Simulation summary

MoNbAs4 in Cm by r2SCAN → formation energy per atom -0.42 eV atom⁻¹